DFT results

At the r2SCAN+rVV10 level, germanium (100)-(2×1) with a single chlorine on each dimer atom, after 0.8 Cl per nm² are replaced by fluorine (periodic surface cell, 1.28 nm² in area) shows an average Bader charge on added F atoms coordinated to 1 Ge of -0.70 e and a mean F-Ge bond length for added F bonded to 1 Ge of 1.738 Å.
At the r2SCAN+rVV10 level, the (010) surface of NiSi (indexed in Pnma with b as the shortest axis), initially clean, following adsorption of 7.1 oxygen atoms per nm² (periodic surface cell, 1.13 nm² in area) (remark: a rebuilt layer, which a real surface needn't reach; the starting surface has a lower form) shows an average Bader charge on added O atoms coordinated to 2 Si of -1.66 e and a mean O-Si bond length for added O bonded to 2 Si of 1.651 Å.